At the MGGAC level, the (100) surface of VNi2Ga [I4/mmm] (5.9 Å film) shows an electronic DOS in a window of about ±0.2 eV centered on the Fermi energy of 0.898 states/eV per atom.
At the WC level, the MgIn2Ga2 (100) surface [P4/mbm, no. 127] (10.8 Å film) shows an electronic DOS in a window of about ±0.2 eV centered on the Fermi energy of 0.419 states/eV per atom.
According to DFT-HSE06, the Pt2AuZn6 (010) surface [C2/m, no. 12] (3.8 Å film) has an electronic DOS in a window of about ±0.2 eV centered on the Fermi energy of 0.259 states/eV per atom.
At the DFT-PBEsol level, TiNbGe [P-62m, no. 189] shows an electronic DOS in a window of about ±0.2 eV centered on the Fermi energy of 0.754 states/eV per atom, a polycrystalline shear modulus in the Voigt-Reuss-Hill approximation of 84.57 GPa, a Young's modulus (Voigt–Reuss–Hill average) of 218.1 GPa, an elastic stiffness constant C11 of 279.4 GPa, an elastic stiffness constant C12 of 114.8 GPa and an elastic stiffness constant C13 of 130.7 GPa.